Calculated properties

| crystal | space group | functional | remark | result |
|---|---|---|---|---|
| UCoSn | P-62m | r2SCAN | - | bare intraband plasma frequency ħω_p 1.95 eV; minimum unscreened plasma energy over polarizations 1.64 eV; energy of the lowest plasmon mode 15.32 eV; total solar absorptance of an opaque surface 46 %; luminous transmittance of a 10 nm thick film 17 %; bandwidth of hyperbolic dispersion 0.00 eV |
| F6MnNb | Fm-3m | r²SCAN+U shifted to the HSE06 gap | - | linear absorption coefficient (direct transitions, 589 nm) 0.00 per μm; ideal solar conversion efficiency of a 0.5 micron thick PV cell without phonon-assisted absorption 0.5 % |
| TlTaO3 | P-31c | r²SCAN+rVV10 | - | ΔHf -2.5 eV atom⁻¹ |
| Ga2RhSc4Zn | R-3m | r2SCAN | - | plasma frequency ωp 3.52 eV; r.m.s. Fermi speed 4.11 ×10⁵ m/s; product of electrical resistivity ρ and carrier mean free path λ 17.6 ×10⁻¹⁶ Ω m²; lowest Drude plasma frequency 3.42 eV; largest intraband plasma frequency 3.72 eV; ρλ product along the best axis 16.2 ×10⁻¹⁶ Ω m² |
| Cl11Nb3RbV | Pnma | r²SCAN+U | - | average QTAIM atomic volume of Rb 29.6 Å³; average QTAIM atomic volume of Nb 13.3 Å³; average QTAIM atomic volume of V 11.2 Å³; average QTAIM atomic volume of Cl 27.8 Å³ |
| Ag4Au3Zn | Immm | r2SCAN | - | mean atomic volume 17 Å3/atom |
| CuInPd2 | Fm-3m | r2SCAN | elastically unstable | single-crystal elastic constant C11 141 GPa; single-crystal elastic constant C12 160 GPa; single-crystal elastic constant C44 75.2 GPa |
| Cr3Mn | P4/mmm | r2SCAN | - | average QTAIM atomic volume of Cr 13.4 Å³; average QTAIM atomic volume of Mn 13.7 Å³ |